r²SCAN run on a-InGaZnO4 (low density, 5.53 g/cc), O atom (bonded to 2 In and 1 Zn; 2.87 Å from the defect) at an O vacancy holding one H (charge +1; as H on metal; the missing O was bonded to 2 In and 1 Ga; nearest metals In at 2.0 Å, In at 2.2 Å, Ga at 2.9 Å, Ga at 3.1 Å and Zn at 3.2 Å) (remark: not checked against measurements; a learned potential made the glass; without the cell's charged background, about 0.2 eV higher per unit of positive charge; with the core hole its sign may differ) finished: initial-state O 1s binding-energy shift (relative to its element's mean in the defect-free film) = 0.10 eV, initial-state O 1s binding-energy shift (relative to the same atom without the defect) = 0.09 eV